Simulation summary

orthorhombic Pca2_1 HfO2 with Gd and Si on 12.5% and 6.25% of the cation sites and compensating V_O on 3.12% of the O sites, fully relaxed (zero stress), one Hf26Gd4Si2O62 SQS realization, single ferroelectric domain, Voigt axes 1 ∥ long lattice vector and 3 ∥ P counted from fluorite / DFT (LDA) (remark: not checked against measurements; the polar phase is strongly distorted) / piezoelectric constant d31 -4.0 pm/V / piezoelectric constant d32 -1.9 pm/V / piezoelectric constant d15 -0.2 pm/V / piezoelectric constant d24 10.4 pm/V
InP (F-43m), In-site Sc at the (111) ISF, q = 0, with respect to the same defect in the bulk / HSE06 on r2SCAN geometries (VASP) (remark: not checked against measurements) / site energy (0.4 Å from the fault's middle towards the cation face, in hexagonal stacking) -0.053 eV / site energy (3.0 Å from the fault's middle towards the anion face, in hexagonal stacking) -0.035 eV